Q: What does PBE give for B3CoNi2 [C2/m, #12]?
A: The volume is 8 Å³ per atom.

Q: What does PBEsol give for HfTiO4 [P-4m2]?
A: The volume is 10 Å³ per atom.